First-principles data

* CaRh₃SiGe (No. 187): HSE06 (remark: doubtful) near-Fermi-level density of states (DOS, window half-width ≈ 0.2 eV) 0.277 states/eV per atom